When the (110) surface of MnCoGa (space group I4mm) (6.3 Å film) is calculated with PBEsol+DMFT, the calculated band gap is 0.00 eV.
When platinum-site calcium (CaPt) in delafossite CoPtO2 (25% Ca) is calculated with mBEEF, the density of states within about 0.4 eV of the Fermi level is 0.104 states/eV per atom.
We ran HISS on a (100)-oriented Sn2Ni3Sb surface (space group Cmcm) (17.7 Å film) (remark: doubtful: it includes the strain energy of another functional's geometry) and found that its surface energy is 1.44 J/m².
When Sc2MgO (space group R3m) is calculated with optB86b-vdW, the density of states within about 0.2 eV of the Fermi level is 0.789 states/eV per atom and the mean Fermi velocity is 2.615 10⁵ m/s.